| Compound | Symmetry | System | Theory | Result | measured |
|---|---|---|---|---|---|
| BeCl2 | P21/c | - | r2SCAN+rVV10 | density 2.15 g/cm³; cohesive energy 3.85 eV/atom | BeCl2 (orthorhombic, Ibam): density 1.899 g/cm³ (298 K); BeCl2 (phase not stated): cohesive energy 3.66 eV per atom (heats of formation) |
| C28P20S9 | P3, #143 | no spin | r2SCAN+rVV10 | density 2.30 g/cm³; cohesive energy 5.52 eV/atom; states at Fermi level 0.004 per eV per atom | - |